First-principles data

[harmonic transition-state theory on RPBE//rev-vdW-DF2] reaction Ru(EtCp)2* → Ru(cyclo[C(CHCH3)CHCHCHCH])(EtCp)* + H* on Ru(0001) precovered with 0.6 (EtCp) per nm², in-plane cell area 1.59 nm² (remark: may be too fast, as any rise to the separated fragments isn't counted; the reactant is unbound in this method, so this means little): log10 k_fwd (s⁻¹) at 200 °C = 4.6, log10 k_fwd (s⁻¹) at 300 °C = 6.1, log10 k_fwd (s⁻¹) at 400 °C = 7.1
[r²SCAN+rVV10] HfO2 in the tetragonal P42/nmc phase with 3.12% tellurium substitution on the cation sublattice, zero external stress, random alloy modelled by one Hf31TeO64 SQS (remark: not checked against measurements): shortest pseudocubic lattice parameter = 5.062 Å, intermediate pseudocubic lattice parameter = 5.066 Å, max(apc, bpc, cpc) = 5.194 Å
[LAK ΔSCF on r²SCAN geometries] amorphous-phase Ga2O3, Ga atom (with a share of the trapped electrons; neighbours O at 1.87 and 1.91 Å; H at 1.66 Å; nearest metal Ga at 2.41 Å; 1.66 Å from the defect) at an O vacancy holding one H (charge -1; as H on metal; the missing O was bonded to 4 Ga; nearest metals Ga at 1.9 Å, Ga at 2.1 Å, Ga at 2.2 Å, Ga at 2.3 Å and Ga at 3.2 Å) (remark: not checked against measurements; a learned potential made the glass; metals trap two of the electrons, and in HSE06 such forms are almost never as stable as charge +1; without the cell's charged background, about 0.2 eV higher per unit of positive charge): Ga 2p chemical shift in binding energy, referenced to the average of all Ga sites in the defect-free film = -0.49 eV
[PBE0-D3(BJ)/SMD//B3LYP-D4] cleavage of the B–O bond by HF in water for the B(OH)2-OB(OH)2 cluster model of B2O3, 3 added explicit waters, c(etchant) = 1 mol/L, associative path instead of the lowest path located (remark: this method missed its lab check): Gibbs free energy barrier at 25 °C (largest rise from the reactants or any preceding minimum) = 57.4 kJ mol⁻¹
[HSE06 on r²SCAN geometries] amorphous InGaZnO4, O atom (bonded to 2 In, 1 Ga and 1 Zn; 3.22 Å from the defect) at an O vacancy holding two H (charge +2; as one H on metal and a hydroxyl; the missing O was bonded to 3 In and 1 Zn; nearest metals In at 1.8 Å, Zn at 2.0 Å, In at 2.4 Å, In at 2.6 Å and Ga at 3.5 Å) (remark: such values missed their lab check; a learned potential made the glass; includes a lasting rearrangement of the glass): nuclear quadrupole coupling constant C_Q of ¹⁷O = -3.29 MHz
[r2SCAN] ZrB2 [P6/mmm], Co in solid solution, chemical potentials bounded by the elemental phases or spontaneous vacancy formation, competing compounds not considered (remark: not checked against measurements; may not be converged with the cell's size; this route is in doubt): equilibrium interstitial diffusion activation energy Q in the Zr-rich limit, measured from its lowest-energy site = 6.47 eV, equilibrium interstitial diffusion activation energy Q in the B-rich limit, measured from its lowest-energy site = 6.46 eV
[HSE06-D3(BJ)//r²SCAN+rVV10] β-Si3N4(0001) with 6.0 OH and 6.0 NH per nm², reaction O-H* + Hf(NMe2)4 → O-Hf(NMe2)3* + HNMe2 (Hf(NMe2)4 = tetrakis(dimethylamido)hafnium) at a full inhibitor layer of (dimethylamino)trimethylsilane (bound by SiMe3(NMe2) + H* → SiC3H9* + C2H7N; 2.0 per nm²), 1.50 nm² cell (remark: not checked against measurements; from a constrained structure, not a true saddle; the slab has a lower form): energy of the transition state with respect to the separated reactants = 0.75 eV, barrier height measured from the adsorbed state = 1.34 eV, shift of the transition-state energy by the inhibitor, inhibited less uninhibited surface, each at its best site = 1.75 eV
[PBEsol ΔSCF on r²SCAN+rVV10 geometries] α-cristobalite SiO2(101) with 4.9 Q³ silanols/nm², F atom (in C2H5F4W; bonded to W; accepting an H bond from O; one of 3 alike) of the adsorbed product of the step O-WF5* + BEt3 → O-WEtF4* + BEt2F (earlier: WF6 binds at O-H and loses F as HF), coverage = 0.61/nm2 (remark: not checked against measurements; the product may have lower forms): F 1s XPS chemical shift referenced to the F atom bonded to W in the free WF6 molecule = -2.04 eV
[r²SCAN-D4//ωB97X-D3(BJ)] gas-phase ion-pair formation e⁻ + MeSO3H → CH3SO2⁺ + OH⁻ + e⁻, parent molecule: methanesulfonic acid (remark: not checked against measurements): thermodynamic threshold energy at 0 K = 10.75 eV
[transition-state theory on optB88-vdW//r²SCAN+rVV10] amorphous HfO2 with 6.7 OH per nm², ZrCl4 adsorbed, 1.19 nm² cell, gas at 10 Pa (remark: not checked against measurements; includes a surface proton's move; one patch of a glass that a learned potential made): log10 of the equilibrium site occupancy (fraction of sites) by the intact molecule at 250 °C, neglecting reactions = 0.0
[CCSD(T)//ωB97X-D3(BJ)] gas-phase dissociation AlH(OMe)2 → Al(OMe)2 + H (remark: not checked against measurements): BDE(0 K) = 3.68 eV
[r2SCAN] amorphous In-Zn oxide (In:Zn = 1:2), Zn atom (bonded to 4 O; to 5 O without the defect; 3.31 Å from the defect) at an O vacancy holding one H (charge -1; as H on metal; the missing O was bonded to 2 In and 2 Zn; nearest metals Zn at 1.9 Å, Zn at 2.0 Å, In at 2.2 Å, In at 2.4 Å and Zn at 3.3 Å) (remark: such values missed their lab check; a learned potential made the glass; it may ionize in a larger cell; metals trap two of the electrons, and in HSE06 such forms are almost never as stable as charge +1): ⁶⁷Zn quadrupole coupling C_Q (eQV_zz/h) = -17.2 MHz, η (EFG) = 0.31
[PBE0-D3(BJ)/SMD//B3LYP-D4] wet-etch step in which F⁻(aq) cleaves the B-O bond of B(OH)2-OSi(OH)3 (model cluster for borosilicate glass), 3 added explicit waters, c(etchant) = 1 mol/L, associative path instead of the lowest path located (remark: this method missed its lab check): Gibbs free energy barrier at 25 °C (largest rise from the reactants or any preceding minimum) = 74.7 kJ mol⁻¹
[HSE06 on r²SCAN geometries] a-InGaZnO (In:Ga:Zn = 2:2:1), In atom (with a share of the trapped electrons; neighbours O at 2.11, 2.14 and 2.15 Å; nearest metal Zn at 2.52 Å; 3.75 Å from the defect) at interstitial H (charge -1; as a hydroxyl; nearest metals Ga at 2.7 Å, Zn at 2.7 Å, In at 2.9 Å, In at 2.9 Å and In at 3.1 Å) (remark: such values missed their lab check, which had only other elements; a learned potential made the glass; metals trap two of the electrons, and in HSE06 such forms are almost never as stable as charge +1): ¹¹⁵In quadrupolar coupling constant C_Q = 319 MHz, η (EFG) = 0.49
[r²SCAN+rVV10] AbA CaC AbA stacked MoSe2/MoSe2/WSe2 heterostructure with WSe2 on top, stacking sequence read from the bottom up, capital letters denote anions, lattice-matched by strain (remark: not checked against measurements): unit-cell parameter = 3.303 Å, in-plane biaxial strain of the MoSe2 layer = 0.01 %, in-plane biaxial strain of the WSe2 layer = -0.02 %, interlayer binding energy per van der Waals gap = 21.56 meV Å⁻², electrostatic potential jump from the vacuum below to the vacuum above = 36.4 mV, 2D electric polarization along the upward surface normal = 0.322 pC/m
[PBEsol] perovskite SrHfO3 with 1 Ga for Hf and 1 interstitial H in 8 formula units, lowest arrangement found, stress-free, space group P1, pseudocubic axes a ≤ b ≤ c, single domain at 0 K and fixed strain (remark: the same calculation in r2SCAN+rVV10 missed its lab check): minimum eigenvalue of the total (electronic + ionic) dielectric tensor = 24.9, intermediate principal value of the static permittivity tensor = 27.3, maximum principal static relative permittivity = 34.2
[RPBE//rev-vdW-DF2] the reaction BH2Cl* → BH2* + Cl* on Ni(111) (remark: not checked against measurements): reaction energy for separately adsorbed reactants and products = -0.26 eV
[RPBE//rev-vdW-DF2] cleavage of iodine from surface-bound SiI3OH, with SiI2OH and I both staying adsorbed, on tetragonal MoSi2(112) terminated by silicon (remark: not checked against measurements): reaction energy for separately adsorbed reactants and products = -1.29 eV
[LAK + defect scattering theory] CoSi [P213], substitutional C impurity at the Si site (remark: not checked against measurements; only the initial slope, as a whole at.% may add far less; may not be converged with the cell's size): residual resistivity per atomic percent in the dilute limit = 86.6 μΩ cm per at.%
[HSE06] oxygen vacancy with 2 incorporated fluorine atoms near the interface of amorphous HfO2 on amorphous InGaZn4O7, 0.2 angstroms inside the HfO2 (amorphous) from interface 1 (remark: one site in one model; shallow levels aren't counted): only stable charge state within the gap of amorphous InGaZn4O7 = 0.00 e
[r²SCAN-D4//rev-vdW-DF2] solid In(tBu)3, 4 formula units per primitive cell of the P21/c molecular crystal (remark: the same calculation in rev-vdW-DF2 missed its lab check on differences between like compounds): electronic energy change on sublimation (no vibrational terms) = 86.8 kJ mol⁻¹, ΔH_subl at 298 K (est., static energy less 2RT) = 81.8 kJ mol⁻¹, static sublimation energy (D4 dispersion term only) = 57.4 kJ mol⁻¹
[rev-vdW-DF2 in Quantum ESPRESSO on VASP's geometries] an antiparallel bilayer of ZrS2 on H-MoTe2 in AbA BaC stacking, sites lettered from the bottom, anions in capitals, strained to a common lattice (remark: not checked against measurements; rough, as the gap is nearly or fully closed): electrostatic potential jump from the vacuum below to the vacuum above = -418.9 mV
[LDA on r²SCAN geometries] InSb [F-43m], 1/2[1-10](110) slip (remark: not checked against measurements): unstable stacking energy, atoms relaxed laterally as well as along the fault normal = 784 mJ/m²
[HSE06] anatase (TiO2), substitutional Mg impurity at the Ti site neighboring a substitutional N impurity at the O site, global-minimum configuration found for each charge state (remark: an unsure charge correction; the pair may not be bound; not checked against measurements): ΔE_form at ε_vol = +1.5% (hydrostatic), q = -3, EF at VBM = -148 meV, E_form(ε_biax = +2%) − E_form(ε_biax = 0), (001) plane, q = -3, EF = EV = -561 meV, formation energy at +1% strain under [100] uniaxial stress relative to the unstrained crystal, charge state -3, energetically most favourable orientation, Fermi level at the valence band maximum = -122 meV
[r2SCAN] one excess Sr atom in methyl-terminated silicate glass (SiCOH) having 2 methyl groups per 3 Si atoms, energetically preferred site of each cell, arithmetic mean over cells (remark: not checked against measurements; the glass is a bond-switching model): ε(0/2+) − Ev = 3.81 eV
[r²SCAN + T-matrix and Boltzmann transport] 4H-SiC [P63mc], Ge on C's site, 4H polytype, hexagonal (h) C site, charge +2, 2 unpaired electrons, no free-carrier scattering, 1e20 defects/cm³ (remark: this method missed its lab check on dopants that give free carriers; leaves out scattering by the defect's spin or reorientation; rough, as its electronic state depends on the k-points; the force constants are rough; sensitive to a small gap between the defect's levels): average phonon-defect scattering rate at 2 THz due to the mass difference only = 0.38 ns⁻¹, average phonon-defect scattering rate at 3 THz due to the mass difference only = 2.4 ns⁻¹, average phonon-defect scattering rate at 4 THz due to the mass difference only = 11 ns⁻¹, average phonon-defect scattering rate at 6 THz due to the mass difference only = 180 ns⁻¹, average phonon-defect scattering rate at 8 THz due to the mass difference only = 120 ns⁻¹, average phonon-defect scattering rate at 12 THz due to the mass difference only = 62 ns⁻¹
[rev-vdW-DF2] single Au atom adsorbed on clean AlN(10-10), unreacted with the surface (remark: the same calculation in r2SCAN+rVV10 missed its lab check): adatom binding energy Eb, free-atom reference (positive = bound) = 2.14 eV
[r2SCAN] YAl3N4 [Cm], Si on N's site, an ordered alloy, on the 2a site with 4 Al neighbours at a mean 2.02 Å (remark: this charge state isn't settled): silicon Bader net charge at a total defect charge of +5 = 1.90 e, silicon Bader net charge at a total defect charge of +4 = 1.82 e, silicon Bader net charge at a total defect charge of +2 = -0.65 e, silicon Bader net charge at a total defect charge of 0 = -2.18 e, silicon Bader net charge at a total defect charge of -1 = -2.72 e
[CCSD(T)//ωB97X-D3(BJ)] the gas-phase dissociative electron attachment e⁻ + S2 → S⁻ + S, parent molecule: disulfur (remark: not checked against measurements): thermodynamic threshold energy at 0 K = 2.26 eV
[r²SCAN+rVV10] Si(100)-(2×1) with 0.5 ML NH2 and 0.5 ML H (one of each on every dimer, NH2 all on one side of the row), band of the wag of NH2 bonded to Si (mixed with the Si-N stretch of NH2 bonded to Si; 4 modes per cell) at the reacting site before the step N-H* + MoO2Cl2 → N-MoO2Cl* + HCl, in-plane cell area of 1.2 nm²: intensity-weighted band center in the harmonic approximation = 532 cm^-1, ω_harm (D in place of H) = 427 cm^-1
[r²SCAN molecular dynamics] graphite(0001) surface, one impact of a neutral 42 eV Ar atom, incidence: normal, aim offset: 0.1 Å from center of widest top-layer gap, impact parameters: 1.32 Å (C, top) and 1.36 Å (C, top), slab: 0 K, depth origin: highest host atom (negative = above) (remark: one trajectory, not a mean): projectile dNN (t = 0.9 fs) = 3.43 Å, projectile dNN (t = 5.5 fs) = 2.85 Å, projectile dNN (t = 10.1 fs) = 2.30 Å, projectile dNN (t = 15.2 fs) = 1.88 Å, projectile dNN (t = 17.7 fs) = 1.79 Å, projectile dNN (t = 24.9 fs) = 1.87 Å
[PBE0-D3(BJ)//ωB97X-D3(BJ)] gas-phase dissociative electron attachment e⁻ + ZrCl(NMe2) → ZrCl⁻ + NMe2 (remark: not checked against measurements; a ground state's spin is unsure): thermodynamic threshold energy at 0 K = 2.96 eV